Within r2SCAN + transition-state theory with r2SCAN vibrations, Ru vacancy in Ru2Al3 (I4/mmm) (remark: this method missed its lab check on diffusion in compounds; a lower path may exist; uses lower magnetic states in which it wasn't relaxed) is found to have a log10 D$_{d}$ ∥ c (defect diffusivity in cm²/s, T = 300 °C) of -57.1.
Within RPBE + transition-state theory with r2SCAN vibrations, an Au vacancy defect (VAu) in AlAu (P2$_{1}$/m, monoclinic) (angle between the a and c axes of 92°) (remark: the same calculation in r2SCAN missed its lab check on diffusion in compounds; a lower path may exist; the path runs obliquely to this direction) is found to have a log10 of the defect diffusion coefficient D$_{d}$ in cm²/s at 300 °C across (001) of -10.5.
Within RPBE + transition-state theory with r2SCAN vibrations, V_Al-V_Nb divacancy in niobium trialuminide (Al$_{3}$Nb) (I4/mmm, tetragonal) (D0₂₂ phase) (remark: the same calculation in r2SCAN missed its lab check on diffusion in compounds; a lower path may exist) is found to have a log10 of the defect diffusivity in the basal plane in cm²/s at 300 °C of -23.1.
the Si atom adsorbed on the Si termination of CsCl-type RuSi(111) (unreconstructed surface, lowest-energy termination) was studied in PBEsol + transition-state theory with r2SCAN vibrations (remark: the same calculation in r2SCAN missed its lab check on pure metals' adatoms; this ideal face wouldn't be stable in equilibrium), where its lg D$_{defect}$ (D in cm²/s, 300 °C) equals -10.3.
Within r2SCAN + transition-state theory with r2SCAN vibrations, V_Lu-V_Si divacancy in lutetium monosilicide (LuSi) (Cmcm, orthorhombic) (remark: this method missed its lab check on diffusion in compounds; a lower path may exist) is found to have a log10(D$_{defect}$,a / cm² s⁻¹) at 300 °C of -17.6.
Pt-Al divacancy in PtAl (P213) was studied in RPBE + transition-state theory with r2SCAN vibrations (remark: the same calculation in r2SCAN missed its lab check on diffusion in compounds; a lower path may exist), where its base-10 logarithm of the defect diffusivity in cm²/s at 300 °C equals -11.6.
A Mo vacancy defect (VMo) in Mo$_{3}$Al$_{8}$ (C2/m, monoclinic) (angle between the a and c axes of 101°) was studied in PBEsol + transition-state theory with r2SCAN vibrations (remark: the same calculation in r2SCAN missed its lab check on diffusion in compounds; a lower path may exist), where its log10 D$_{d}$ ∥ c (defect diffusivity in cm²/s, T = 300 °C) equals -35.7.
Within PBEsol + transition-state theory with r2SCAN vibrations, a Si vacancy defect (VSi) in calcium monosilicide (CaSi) (Cmcm, orthorhombic) (remark: the same calculation in r2SCAN missed its lab check on diffusion in compounds; a lower path may exist) is found to have a log10(D$_{defect}$,a / cm² s⁻¹) at 300 °C of -30.2.
A Si vacancy defect (VSi) in scandium monosilicide (ScSi) (Cmcm, orthorhombic) was studied in PBEsol + transition-state theory with r2SCAN vibrations (remark: the same calculation in r2SCAN missed its lab check on diffusion in compounds; a lower path may exist), where its base-10 logarithm of the b-axis defect diffusivity in cm²/s at 300 °C equals -35.2.
the Si vacancy on Si-terminated C49 ZrSi2(021) (ideal cut) was studied in r2SCAN + transition-state theory with r2SCAN vibrations (remark: this method missed its lab check on pure metals' adatoms; another, rearranged cut of this plane is lower; this ideal face wouldn't be stable in equilibrium), where its log₁₀(D$_{⊥}$ / cm² s⁻¹) of the defect at 300 °C, perpendicular to [100] equals -18.5, its common logarithm of the surface mass-transport product δD (cm³/s) across [100] in stoichiometric material at 100 °C equals -40.7, its common logarithm of the surface mass-transport product δD (cm³/s) across [100] in stoichiometric material at 300 °C equals -29.7 and its common logarithm of the surface mass-transport product δD (cm³/s) across [100] in stoichiometric material at 400 °C equals -26.7.
Within PBEsol + transition-state theory with r2SCAN vibrations, the titanium adatom on the silicon-terminated (111) face of C54-type TiSi$_{2}$ (ideal cut, with a the shortest axis and c the longest) (remark: the same calculation in r2SCAN missed its lab check on pure metals' adatoms; a lower path may exist; uses lower magnetic states in which it wasn't relaxed; another, rearranged cut of this plane is lower; the path runs obliquely to this direction) is found to have a log₁₀(D$_{⊥}$ / cm² s⁻¹) of the defect at 300 °C, perpendicular to [$\bar{1}$10] of -16.3, a common logarithm of the surface mass-transport product δD (cm³/s) across [$\bar{1}$10] in stoichiometric material at 100 °C of -50.2, a common logarithm of the surface mass-transport product δD (cm³/s) across [$\bar{1}$10] in stoichiometric material at 300 °C of -36.0 and a common logarithm of the surface mass-transport product δD (cm³/s) across [$\bar{1}$10] in stoichiometric material at 400 °C of -32.0.
Within RPBE + transition-state theory with r2SCAN vibrations, the W self-adatom on the (111) face of BCC W (bulk-terminated surface) (remark: the same calculation in r2SCAN missed its lab check; this ideal face wouldn't be stable in equilibrium) is found to have a lg D$_{defect}$ (D in cm²/s, 300 °C) of -22.2, a log₁₀(δD_s / cm³ s⁻¹) at 100 °C of -43.9, a log₁₀(δD_s / cm³ s⁻¹) at 300 °C of -31.8 and a log₁₀(δD_s / cm³ s⁻¹) at 400 °C of -28.5.
the calcium adatom on the aluminum-terminated (101) face of Al$_{4}$Ca in the I4/mmm structure (unreconstructed surface, lowest-energy termination) was studied in PBEsol + transition-state theory with r2SCAN vibrations (remark: the same calculation in r2SCAN missed its lab check on pure metals' adatoms; a lower path may exist; this ideal face wouldn't be stable in equilibrium), where its decimal logarithm of the defect diffusivity in cm²/s for surface migration along [010] at 300 °C equals -13.8.
Zr-Si divacancy in Zr2Si (I4/mcm) was studied in RPBE + transition-state theory with r2SCAN vibrations (remark: the same calculation in r2SCAN missed its lab check on diffusion in compounds; its lowest form is 2 × Si vacancy plus Si on Zr's site), where its log10 D$_{d}$ ∥ c (defect diffusivity in cm²/s, T = 300 °C) equals -9.9.
V_Al-V_Mo divacancy in MoAl$_{5}$ (R$\bar{3}$c, rhombohedral) was studied in r2SCAN + transition-state theory with r2SCAN vibrations (remark: this method missed its lab check on diffusion in compounds; a lower path may exist; uses lower magnetic states in which it wasn't relaxed), where its log10 of the defect diffusivity in the basal plane in cm²/s at 300 °C equals -32.9.
A native Al interstitial (Al$_{i}$) in vanadium trialuminide (Al$_{3}$V) (I4/mmm, tetragonal) (D0₂₂ phase) was studied in RPBE + transition-state theory with r2SCAN vibrations (remark: the same calculation in r2SCAN missed its lab check on diffusion in compounds), where its log10 of the defect diffusivity in the basal plane in cm²/s at 300 °C equals -8.5.
Within PBEsol + transition-state theory with r2SCAN vibrations, the Si adatom on Ni/Si-terminated fluorite NiSi2(110) (ideal cut) (remark: the same calculation in r2SCAN missed its lab check on pure metals' adatoms; this ideal face wouldn't be stable in equilibrium) is found to have a decimal logarithm of the defect diffusivity in cm²/s for surface migration along [$\bar{1}$10] at 300 °C of -7.5.
Within PBEsol + transition-state theory with r2SCAN vibrations, the Si atom adsorbed on the Si termination of CrB-type ZrSi(010) (unreconstructed surface, lowest-energy termination) (remark: the same calculation in r2SCAN missed its lab check on pure metals' adatoms) is found to have a decimal logarithm of the defect diffusivity in cm²/s for surface migration along [001] at 300 °C of -10.2, a lg(δD) for surface mass transport parallel to [001], δD in cm³/s, T = 100 °C, stoichiometric crystal of -30.4, a lg(δD) for surface mass transport parallel to [001], δD in cm³/s, T = 300 °C, stoichiometric crystal of -23.1 and a lg(δD) for surface mass transport parallel to [001], δD in cm³/s, T = 400 °C, stoichiometric crystal of -21.1.
Interstitial Y in YSi (Cmcm) was studied in RPBE + transition-state theory with r2SCAN vibrations (remark: the same calculation in r2SCAN missed its lab check on diffusion in compounds), where its base-10 logarithm of the b-axis defect diffusivity in cm²/s at 300 °C equals -11.6.
Within RPBE + transition-state theory with r2SCAN vibrations, the Cu surface vacancy at the fcc Cu (311) surface (bulk-terminated surface) (remark: the same calculation in r2SCAN missed its lab check on pure metals' adatoms) is found to have a log₁₀(D$_{⊥}$ / cm² s⁻¹) of the defect at 300 °C, perpendicular to [0$\bar{1}$1] of -7.4, a log10 of the surface diffusivity δD_s perpendicular to [0$\bar{1}$1] in cm³/s at 100 °C of -22.2, a log10 of the surface diffusivity δD_s perpendicular to [0$\bar{1}$1] in cm³/s at 300 °C of -17.4 and a log10 of the surface diffusivity δD_s perpendicular to [0$\bar{1}$1] in cm³/s at 400 °C of -16.0.
Within r2SCAN + transition-state theory with r2SCAN vibrations, a vacant Si site on the Si-terminated (0001) facet of CaSi$_{2}$ in the R$\bar{3}$m structure (unreconstructed surface, lowest-energy termination) (remark: this method missed its lab check on pure metals' adatoms; this ideal face wouldn't be stable in equilibrium) is found to have a lg D$_{defect}$ (D in cm²/s, 300 °C) of -4.9, a common logarithm of the surface mass-transport product δD (cm³/s) in stoichiometric material at 100 °C of -28.1, a common logarithm of the surface mass-transport product δD (cm³/s) in stoichiometric material at 300 °C of -21.0 and a common logarithm of the surface mass-transport product δD (cm³/s) in stoichiometric material at 400 °C of -19.1.
Within RPBE + transition-state theory with r2SCAN vibrations, the Lu vacancy on the Al/Lu-terminated (100) surface of L1_2 Al$_{3}$Lu (unreconstructed surface, lowest-energy termination) (remark: the same calculation in r2SCAN missed its lab check on pure metals' adatoms; an unusually large prefactor, for which the harmonic approximation is untested) is found to have a lg D$_{defect}$ (D in cm²/s, 300 °C) of -18.5, a common logarithm of the surface mass-transport product δD (cm³/s) in stoichiometric material at 100 °C of -43.0, a common logarithm of the surface mass-transport product δD (cm³/s) in stoichiometric material at 300 °C of -30.4 and a common logarithm of the surface mass-transport product δD (cm³/s) in stoichiometric material at 400 °C of -26.9.
Within r2SCAN + transition-state theory with r2SCAN vibrations, a Si vacancy defect (VSi) in Rh$_{2}$Si (Pnma, orthorhombic) (remark: this method missed its lab check on diffusion in compounds) is found to have a log10(D$_{defect}$,a / cm² s⁻¹) at 300 °C of -23.7.
Within r2SCAN + transition-state theory with r2SCAN vibrations, the Si adatom on Os/Si-terminated CsCl-type OsSi(110) (ideal cut) (remark: this method missed its lab check on pure metals' adatoms; this ideal face wouldn't be stable in equilibrium; uses lower magnetic states in which it wasn't relaxed) is found to have a decimal logarithm of the defect diffusivity in cm²/s for surface migration along [001] at 300 °C of -9.3.